Calculated properties

1. monoclinic Al2V2O7 [C2/c, #15]: r²SCAN+U bulk modulus 137 GPa
2. rhombohedral PdRhO2 (11-20) surface [R-3m, #166]: r2SCAN meta-GGA surface energy 1.58 J/m2
3. monoclinic NaAsS2 (110) surface [P21/c, #14]: r²SCAN+rVV10 surface energy 0.28 J/m2
4. trigonal MnFe4Ga (11-22) surface [P-3m1, #164]: r2SCAN meta-GGA surface energy 2.29 J/m2
5. tetragonal HfCuGe [I4/mmm, #139]: derived from the RPA on the volume (on r²SCAN's orbitals) density by the RPA 11.04 g/cm³
6. rock salt CaSe: r²SCAN+rVV10 magnetic moment 0.00 μB/atom
7. zircon-type YAsO4 [I41/amd], (310) surface: r2SCAN meta-GGA surface energy 0.88 J/m2
8. triclinic Fe5(PO4)4 [P-1, #2]: r²SCAN+U formation energy -2.14 eV/atom
9. triclinic Na2Te4O9 [P-1, #2]: diffusion Monte Carlo on cohesion (with LDA's fixed nodes) cohesive energy by diffusion Monte Carlo 3.63 eV per atom
10. cubic NaCu3Ni4O12 (100) surface [Im-3, #204]: r2SCAN meta-GGA work function 6.14 eV
11. monoclinic Pb3GeO5 [P21, #4]: r²SCANh calculated least direct gap 3.49 eV, density 8.30 g/cm³, energy above competing phases -2 meV/atom
12. orthorhombic Ti3Ni4As4 (110) surface [Immm, #71]: r2SCAN meta-GGA work function 3.83 eV
13. orthorhombic Cu2MoO4 [Fddd, #70]: r²SCAN+U formation energy -1.27 eV/atom
14. orthorhombic CaB2C6 [Fmm2, #42]: AFQMC on cohesion (with the RPA's size correction) cohesive energy by AFQMC 6.728 eV per atom
15. ScCu4Hg [F-43m]: r2SCAN meta-GGA volume 14.2 Å³/atom
16. monoclinic LaCu2O4 [C2/c, #15]: r²SCAN+U bulk modulus 156 GPa
17. triclinic Cu3Mo2O9 (121) surface [P-1, #2]: r2SCAN meta-GGA surface energy 0.44 J/m2
18. trigonal Sc3Cu2Ga [P-3m1, #164]: r²SCAN+DMFT at 600 K with a fixed double counting magnetic ions' share of the states at the poorer edge of the gap by DMFT, taken as 0 if there is no gap or a wide band sets it 0.00 %
19. rhombohedral GeAs2Te4 [R-3m, #166], no spin: r²SCAN+rVV10 formation energy 0.00 eV/atom
20. tI32-BaGe3: r2SCAN meta-GGA magnetic moment 0.00 μB/atom
21. Sr2Bi [I4/mmm]: rev-vdW-DF2 formation energy -0.82 eV/atom
22. hexagonal Mg2Ni (10-12) surface [P6222, #180], no spin: r2SCAN meta-GGA surface energy 1.25 J/m2
23. monoclinic Si2C6H18S [C2/c, #15]: r2SCAN meta-GGA magnetic moment 0.00 μB/atom
24. monoclinic BaBi2W4O16 [C2/c, #15]: r²SCAN+rVV10 bulk modulus 55 GPa
25. Ba3Ni6V2O8(AsO4)4 [P1]: r2SCAN meta-GGA largest atomic moment 1.65 μB, magnetisation 0.00 T, lead of parallel spins over the best other order -9 meV per magnetic atom
26. triclinic Fe13Si2 [P-1, #2]: r2SCAN meta-GGA density 7.51 g/cm³, energy above competing phases 11 meV/atom, cohesive energy 4.79 eV/atom, states at Fermi level 0.52 per eV per atom
27. tetragonal Ti4NbBi4 [I4/m, #87]: GGA-PBEsol formation energy -0.23 eV/atom
28. monoclinic AgZnGaS3 [Cm, #8]: AFQMC on cohesion (with the RPA's size correction) cohesive energy by AFQMC 3.47 eV per atom, share of the cohesive energy that comes from correlation 41.1 %
29. chalcopyrite-type LiPN2: r²SCANh formation energy -0.99 eV/atom
30. monoclinic BaV4O9 [P2/c, #13]: r²SCANh band gap by r2SCANh 1.86 eV, excess of the least direct gap over the band gap by r2SCANh 0.00 eV
31. monoclinic Bi2CoFeO6 (11-2) surface [Cm, #8]: r2SCAN meta-GGA (remark: may be polar) surface energy 0.83 J/m2
32. tetragonal Mn4Co5Ga [P4/mmm, #123]: r2SCAN meta-GGA magnetic moment 0.00 μB/atom